Simulation summary

crystal & symmetry & method & resistivity at 300 K [μΩ cm] \\
\hline
Sc7ZrO4 & R3m & DFT-r2SCAN & 138.6 \\
DyCdGa intermetallic & P63mc & DFT-r2SCAN & 22.5 \\